Simulation summary

With revPBE, we obtain for Ga2Al3P2As3 [Imm2] (-2% biaxial strain in the (100) plane) a calculated band-gap energy of 1.3 eV.